{"compound": "ScY", "space_group": "P-6m2", "system": "on the lattice of DyY", "method": "DFT-LDA", "⟨dNN⟩ [Å]": 3.406, "mean bond length between the Sc site and its 12 nearest neighbours [Å]": 3.442}
{"compound": "CrNbN2", "space_group": "P-6m2", "system": "spins alternating (0001) planes", "method": "GGA-PBE", "remark": "doubtful: it includes the strain energy of another functional's geometry", "energy difference ΔE relative to the ferromagnetically initialised solution [meV per Cr atom]": 7.80}